compound	system	theory	remark	highest occupied energy level in the top half of the slab with respect to vacuum [eV]	CBM of the slab's upper half vs. vacuum [eV]
β-Si₃N₄(0001) with 6.0 NH₂ and 6.0 NH per nm², after Br-for-NH₂ exchange at 0.7 per nm²	1.50 nm² slab cell	r2SCAN+rVV10	-	-4.71	-0.62
rearranged form of fluorinated wurtzite ZnO(10-10), with F	1.34 nm² slab cell	HSE06//r2SCAN+rVV10	-	-8.47	-5.35
AlN(101̄0), starting from the clean surface, with 4.3 N per nm² each exchanged for 3 F	0.93 nm² slab cell	HSE06//r2SCAN+rVV10	a rebuilt layer, which a real surface needn't reach	-8.12	-3.06
initially clean rutile TiO₂(110) with 1.7 O atoms per nm² each replaced by 2 Br atoms	1.15 nm² slab cell	r2SCAN+rVV10	a rebuilt layer, which a real surface needn't reach; sensitive to the slab's thickness	-7.96	-5.77
MgO(100), starting from the clean surface, with 2.8 O per nm² each exchanged for 2 F	1.41 nm² slab cell	r2SCAN+rVV10	a rebuilt layer, which a real surface needn't reach	-6.44	-1.55
initially bare monoclinic HfO2(-111), after replacing 1.5 O per nm² by S	1.31 nm² cell	HSE06//r2SCAN+rVV10	-	-7.77	-2.48
hydroxylated rutile SnO2(110), with 4.7 terminal OH and 4.7 bridging OH per nm², after adsorbing 3.1 HCl per nm²	1.29 nm² slab cell	HSE06//r2SCAN+rVV10	sensitive to the slab's thickness	-8.10	-5.48
surface-hydroxylated bixbyite In₂O₃(111) (3.4 × 10¹⁴ bridging OH/cm²) after HF uptake of 0.6 × 10¹⁴ cm⁻²	1.78 nm² slab cell	r2SCAN+rVV10	-	-6.10	-4.35
a rearranged form of amorphous SiO2 with free OH	1.45 nm² cell	r2SCAN+rVV10	one patch of a glass that a learned potential made	-8.29	-1.95
F-substituted α-MoO₃(010) (initially bare, 3.1 O replaced per nm², 2 F per replaced O)	1.29 nm² slab cell	HSE06//r2SCAN+rVV10	a rebuilt layer, which a real surface needn't reach; the slab may be too thin	-9.77	-6.37
a rearranged form of bare β-Ga2O3(010), after replacing 2.9 O per nm² by 2 Cl each	1.37 nm² cell	HSE06//r2SCAN+rVV10	a rebuilt layer, which a real surface needn't reach	-8.06	-3.78
GaN(0001) with every outermost Ga singly capped (OH:H₂O = 3:1), after adsorptive uptake of 7.6 HCl nm⁻²	1.05 nm² slab cell	HSE06//r2SCAN+rVV10	a rebuilt layer, which a real surface needn't reach; the polar slab has an unscreened field; the starting surface has a lower form	-8.28	-4.22
initially unpassivated InP(110) with hydrogen adsorbed to an areal density of 2.7 atoms/nm²	1.47 nm² slab cell	HSE06//r2SCAN+rVV10	r2SCAN+rVV10 missed its lab check on level shifts	-5.55	-3.67
rearranged variant of OH/a-Al₂O₃ after 5.4 Br-for-OH substitutions per nm²	1.11 nm² slab cell	r2SCAN+rVV10	a rebuilt layer, which a real surface needn't reach; one patch of a glass that a learned potential made	-7.38	-3.68
(0001) face of 4H-SiC, each outermost silicon atom capped by one OH, after exchanging 6.1 OH per square nanometer for chlorine	0.98 nm² slab cell	r2SCAN+rVV10	on the hexagonally stacked one of this polytype's two terraces; the starting surface has a lower form; this method missed its lab check on level shifts	-6.54	-3.77
previously adsorbate-free noncrystalline InGaZnO₄ surface carrying 3.4 hydrogen adatoms per square nanometer	1.16 nm² slab cell	r2SCAN+rVV10	a rebuilt layer, which a real surface needn't reach; one patch of a glass that a learned potential made	-5.70	-4.46
germanium (100) surface, initially bare with p(2×2) buckled dimers, after adsorption of 4.7 × 10¹⁴ HBr molecules/cm²	1.28 nm² slab cell	r2SCAN+rVV10	a rebuilt layer, which a real surface needn't reach; this method missed its lab check on level shifts	-5.91	-4.48
HCl-adsorbed hydroxylated hexagonal La₂O₃(0001) (5.0 HCl nm⁻², rearranged OH termination)	1.20 nm² slab cell	r2SCAN+rVV10	a rebuilt layer, which a real surface needn't reach	-7.80	-3.44
Si0.5Ge0.5(100)-(2×1), with one H on each dimer atom, after replacing 3.3 H per nm² by Br	1.23 nm² cell	HSE06//r2SCAN+rVV10	one random arrangement of the alloy; r2SCAN+rVV10 missed its lab check on level shifts	-5.88	-4.10
Si(111), with one H on each top Si atom, after replacing 5.2 H per nm² by F	1.15 nm² cell	HSE06//r2SCAN+rVV10	r2SCAN+rVV10 missed its lab check on level shifts	-6.42	-4.77
hydroxylated bixbyite Y2O3(111), with 3.1 bridging OH per nm², after adsorbing 2.1 HF per nm²	1.94 nm² cell	HSE06//r2SCAN+rVV10	-	-5.59	-0.91